Calculated properties

According to r2SCAN, Ba$_4$IrGa$_3$ (#25) has a wavelength (dip in reflectance) of 480 nm and a reflectance (dip in reflectance) of 45 %.

According to r2SCAN+rVV10, H5IO6 (P21/c) has a nearest neighbours (H–O) of 0.99 Å and a nearest neighbours (I–O) of 1.80 Å.

At the r2SCAN level, BeAl2Se4 (I-4) shows a distance to the next valence band of 0.00 eV.

At the r2SCAN level, LaY$_2$ScS$_4$ (#10) shows an energy of formation of -2.2 eV per atom.